According to phonons alone in r2SCAN, at 300 K, Mg₃AlB₆O in R3m, no. 160 (spin-orbit: if heavy) has a phonon-limited resistivity at 300 K of 9.71 μΩ cm and a mean free path of electrons at 300 K in r2SCAN, with any correction for spin-orbit coupling of 27.1 nm. According to the Boltzmann equation for a metal (on r2SCAN's electron-phonon coupling, with PBEsol's spin-orbit correction), Ti₃WC₄ in P6₃/mmc, no. 194 (spin-orbit: if heavy) has a phonon-limited resistivity at 300 K of 38.68 μΩ cm, a phonon-limited resistivity at 300 K along the best direction in r2SCAN, with any correction for spin-orbit coupling of 28.78 μΩ cm, a ratio of the highest to the lowest resistivity by direction in r2SCAN, with any correction for spin-orbit coupling of 4.30, a mean free path of electrons at 300 K in r2SCAN, with any correction for spin-orbit coupling of 24.9 nm, a Drude lifetime of the electrons at 300 K in r2SCAN, with any correction for spin-orbit coupling of 43.0 fs and a resistivity at 300 K of a square wire 8 nm wide in r2SCAN, with any correction for spin-orbit coupling of 80.7 μΩ cm. At the phonons alone in PBEsol, with the spins held in order, at 300 K level, FeNi₂ in Immm, no. 71 shows a phonon-limited resistivity at 300 K of 2.19 μΩ cm and a phonon-limited mean free path of electrons at 300 K of 65.8 nm. According to the Boltzmann equation for a metal (on r2SCAN's electron-phonon coupling, with PBEsol's spin-orbit correction), Hf2ZrB2C2 in R3m (spin-orbit: if heavy) has a phonon-limited resistivity at 300 K of 14.40 μΩ cm, a phonon-limited resistivity at 300 K along the best direction in r2SCAN, with any correction for spin-orbit coupling of 13.44 μΩ cm, a ratio of the highest to the lowest resistivity by direction in r2SCAN, with any correction for spin-orbit coupling of 1.11, a mean free path of electrons at 300 K in r2SCAN, with any correction for spin-orbit coupling of 18.0 nm, a Drude lifetime of the electrons at 300 K in r2SCAN, with any correction for spin-orbit coupling of 21.3 fs and a resistivity at 300 K of a square wire 8 nm wide in r2SCAN, with any correction for spin-orbit coupling of 42.7 μΩ cm. According to phonons alone in PBEsol, with the spins held in order, at 300 K, D03 Fe₃Ni has a phonon-limited resistivity at 300 K of 4.03 μΩ cm and a phonon-limited mean free path of electrons at 300 K of 39.1 nm. At the phonons alone in r2SCAN, at 300 K level, Rh₈Zn₃Si₅ in R3, no. 146 (spin-orbit: if heavy) shows a phonon-limited resistivity at 300 K of 64.46 μΩ cm and a mean free path of electrons at 300 K of 3.1 nm. At the phonons alone in r2SCAN, at 300 K level, Y₃Zn₂N₄ in R3̄m, no. 166 (spin-orbit: if heavy) shows a phonon-limited resistivity at 300 K of 21.05 μΩ cm and a mean free path of electrons at 300 K in r2SCAN, with any correction for spin-orbit coupling of 14.0 nm. At the phonons alone in r2SCAN, at 300 K level, Ni₂Cu₈Al in I4/mmm, no. 139 (spin-orbit: if heavy) shows a phonon-limited resistivity at 300 K of 2.75 μΩ cm and a mean free path of electrons at 300 K in r2SCAN, with any correction for spin-orbit coupling of 32.1 nm. According to phonons alone in PBEsol, with the spins held in order, at 300 K, GdFeNi₂ in R3̄m, no. 166 has a phonon-limited resistivity at 300 K of 49.34 μΩ cm and a phonon-limited mean free path of electrons at 300 K of 7.7 nm. According to phonons alone in r2SCAN, at 300 K, MgTi₂N₃ in C2/m, no. 12 (spin-orbit: if heavy) has a phonon-limited resistivity at 300 K of 31.43 μΩ cm and a mean free path of electrons at 300 K in r2SCAN, with any correction for spin-orbit coupling of 4.5 nm. According to phonons alone in r2SCAN, at 300 K, Mg₂BC in P6₃/mmc, no. 194 (spin-orbit: if heavy) has a phonon-limited resistivity at 300 K of 9.97 μΩ cm and a mean free path of electrons at 300 K in r2SCAN, with any correction for spin-orbit coupling of 9.5 nm. According to phonons alone in PBEsol, with the spins held in order, at 300 K, Mn₂Fe₃Co₄ in I4/mmm, no. 139 has a phonon-limited resistivity at 300 K of 22.63 μΩ cm and a phonon-limited mean free path of electrons at 300 K of 10.5 nm.